As1 Ca1 Mn2 P1 (space group P3m1) was studied in MACE-MPA-0 (machine-learned potential), where its polycrystalline shear modulus in the Voigt-Reuss-Hill approximation equals 36.65 GPa, its polycrystalline Young's modulus (Hill) equals 91.81 GPa, its elastic stiffness coefficient c11 equals 95.97 GPa, its elastic stiffness coefficient c12 equals 40.54 GPa, its elastic stiffness coefficient c13 equals 36.84 GPa and its elastic stiffness coefficient c33 equals 142.4 GPa.

Within PET-OMat-S (machine-learned potential), Cd2 Hg1 S2 Se1 (space group P3m1) is found to have a polycrystalline shear modulus in the Voigt-Reuss-Hill approximation of 15.99 GPa, a polycrystalline Young's modulus (Hill) of 43.24 GPa, an elastic stiffness coefficient c11 of 75.35 GPa, an elastic stiffness coefficient c12 of 37.60 GPa, an elastic stiffness coefficient c13 of 32.73 GPa and an elastic stiffness coefficient c33 of 81.40 GPa.

Within PET-OMat-S (machine-learned potential), diamond-cubic germanium is found to have a polycrystalline shear modulus in the Voigt-Reuss-Hill approximation of 41.93 GPa, a polycrystalline Young's modulus (Hill) of 100.5 GPa, an elastic stiffness coefficient c11 of 95.93 GPa, an elastic stiffness coefficient c12 of 35.32 GPa, an elastic stiffness coefficient c44 of 52.11 GPa and a ν (Hill average) of 0.198. In experiments on it, the shear modulus is 53.82 GPa (298 K, quasi-isotropic), the Young's modulus is 128 GPa, the C11 is 131.5 GPa (298 K), the C12 is 48 GPa (single crystal, 300 K), the C44 is 66.7 GPa (diamond, 298 K) and the Poisson's ratio is 0.27 (diamond, 300 K).

Within SevenNet-0 (machine-learned potential), Ge1 Hf1 O8 Si1 Sn1 (space group P2) is found to have a polycrystalline shear modulus in the Voigt-Reuss-Hill approximation of 90.65 GPa, a polycrystalline Young's modulus (Hill) of 237.9 GPa, a max. Γ phonon freq. (computed cell) of 765.1 cm-1, a ν (Hill average) of 0.312, a longitudinal wave velocity of the polycrystalline aggregate of 6.917 km s⁻¹ and an isotropic aggregate VS of 3.615 km s⁻¹.

Within MACE-MPA-0 (machine-learned potential), Cd1 Nb3 (space group Pm-3n) is found to have a polycrystalline shear modulus in the Voigt-Reuss-Hill approximation of 50.90 GPa, a polycrystalline Young's modulus (Hill) of 133.7 GPa, an elastic stiffness coefficient c11 of 201.4 GPa, an elastic stiffness coefficient c12 of 78.52 GPa, an elastic stiffness coefficient c44 of 44.87 GPa and a ν (Hill average) of 0.314.

Within PBE, Sr4Te3Se (space group Pm-3m) is found to have a polycrystalline shear modulus in the Voigt-Reuss-Hill approximation of 23.58 GPa, a polycrystalline Young's modulus (Hill) of 58.09 GPa, a ν (Hill average) of 0.232, a longitudinal wave velocity of the polycrystalline aggregate of 3.814 km s⁻¹, an isotropic aggregate VS of 2.253 km s⁻¹ and a Debye characteristic temperature from elastic data of 224.4 K.

Hf1 N2 Nb1 (space group P-6m2) was studied in PET-OMat-S (machine-learned potential), where its polycrystalline shear modulus in the Voigt-Reuss-Hill approximation equals 149.6 GPa, its polycrystalline Young's modulus (Hill) equals 382.5 GPa, its elastic stiffness coefficient c11 equals 516.7 GPa, its elastic stiffness coefficient c12 equals 182.8 GPa, its elastic stiffness coefficient c13 equals 166.1 GPa and its elastic stiffness coefficient c33 equals 529.6 GPa.

Within PET-MAD-S 1.6 (machine-learned potential), Al2 As5 Ga2 In1 (space group R3m) is found to have a polycrystalline shear modulus in the Voigt-Reuss-Hill approximation of 36.57 GPa, a polycrystalline Young's modulus (Hill) of 91.96 GPa, an elastic stiffness coefficient c11 of 117.5 GPa, an elastic stiffness coefficient c12 of 38.82 GPa, an elastic stiffness coefficient c13 of 30.98 GPa and an elastic stiffness coefficient c33 of 132.1 GPa.

Within MACE-MPA-0 (machine-learned potential), Ge4 S3 Te1 (space group R3m) is found to have a polycrystalline shear modulus in the Voigt-Reuss-Hill approximation of 8.09 GPa, a polycrystalline Young's modulus (Hill) of 20.83 GPa, an elastic stiffness coefficient c11 of 46.70 GPa, an elastic stiffness coefficient c12 of 12.40 GPa, an elastic stiffness coefficient c13 of 10.62 GPa and an elastic stiffness coefficient c33 of 13.83 GPa.

Within SevenNet-0 (machine-learned potential), C6 Nb3 Ta1 V2 (space group C2/m) is found to have a polycrystalline shear modulus in the Voigt-Reuss-Hill approximation of 100.7 GPa and a polycrystalline Young's modulus (Hill) of 271.4 GPa.

Ba3 Si8 Sr1 (space group R32) was studied in PBE, where its polycrystalline shear modulus in the Voigt-Reuss-Hill approximation equals 33.89 GPa, its polycrystalline Young's modulus (Hill) equals 84.04 GPa, its max. Γ phonon freq. (computed cell) equals 367.0 cm-1, its mixing energy relative to BaSi2 and SrSi2 in the P4332 structure equals 0.195 meV/atom, its ν (Hill average) equals 0.240 and its longitudinal wave velocity of the polycrystalline aggregate equals 4.977 km s⁻¹.

Ba2 O6 Sn1 Ti1 (space group P4/mmm) was studied in PBEsol, where its polycrystalline shear modulus in the Voigt-Reuss-Hill approximation equals 104.9 GPa, its polycrystalline Young's modulus (Hill) equals 259.4 GPa, its elastic stiffness coefficient c11 equals 310.1 GPa, its elastic stiffness coefficient c12 equals 87.95 GPa, its elastic stiffness coefficient c13 equals 98.26 GPa and its elastic stiffness coefficient c33 equals 289.5 GPa.

Within r²SCAN, B3 zinc(II) oxide is found to have a polycrystalline shear modulus in the Voigt-Reuss-Hill approximation of 41.04 GPa, a polycrystalline Young's modulus (Hill) of 112.8 GPa, an elastic stiffness coefficient c11 of 176.2 GPa, an elastic stiffness coefficient c12 of 137.0 GPa, an elastic stiffness coefficient c44 of 66.95 GPa and a ν (Hill average) of 0.375. When ZnO (P63mc) is measured, the shear modulus is 45.6 GPa (polycrystal, 298 K) and the Young's modulus is 123.5 GPa (ceramic, pore-free). When ZnO (wurtzite, P63mc) is measured, the Poisson's ratio is 0.35 (Voigt average from measured single-crystal stiffnesses).

Hf2 S10 Zr3 (space group C2/m) was studied in PET-OMAD-S+D3(BJ) (machine-learned potential), where its polycrystalline shear modulus in the Voigt-Reuss-Hill approximation equals 32.81 GPa, its polycrystalline Young's modulus (Hill) equals 80.57 GPa and its ν (Hill average) equals 0.228.

Within PBEsol, Cd2 S1 Se1 (space group P4/mmm) is found to have a polycrystalline shear modulus in the Voigt-Reuss-Hill approximation of 36.44 GPa, a polycrystalline Young's modulus (Hill) of 94.70 GPa, a mixing energy relative to CdS and CdSe in the Fm-3m structure of 18.33 meV/atom, a ν (Hill average) of 0.299, a longitudinal wave velocity of the polycrystalline aggregate of 4.392 km s⁻¹ and an isotropic aggregate VS of 2.351 km s⁻¹.

Ge1 Si1 Ti2 (space group C2/m) was studied in PET-MAD-S 1.6 (machine-learned potential), where its polycrystalline shear modulus in the Voigt-Reuss-Hill approximation equals 39.91 GPa, its polycrystalline Young's modulus (Hill) equals 108.2 GPa, its ν (Hill average) equals 0.355, its longitudinal wave velocity of the polycrystalline aggregate equals 5.753 km s⁻¹, its isotropic aggregate VS equals 2.729 km s⁻¹ and its Debye characteristic temperature from elastic data equals 368.9 K.